Calculated properties

triclinic Ba6Al4(B6O13)(B6O14)(BO3)2 [P-1] was studied in HSEsol, where its energy of formation equals -2.93 eV per atom.
cubic Co2VGa [Fm-3m] was studied in revPBE, where its lattice constant a equals 5.797 Å. As measured, it has a = 5.779 Å (Heusler).